First-principles data

hybrid DFT (HSE06) run on zinc-blende GaP [F-43m], vacancy of P, charge +2, spin 1/2, about C3v symmetry, nucleus: Ga with 4 P at 2.35 to 2.40 Å, 3.66 Å from the atom with the most spin, mean of 6 alike (remark: this charge is never the stable one) finished: spin density integrated over the atom's Voronoi cell = 0.006 electrons, local s-channel spin population (PAW-sphere projection) = 0.002 electrons, p-projected spin magnetization within the atom's PAW sphere = 0.003 electrons, integrated d spin density inside the atomic PAW sphere = 0.001 electrons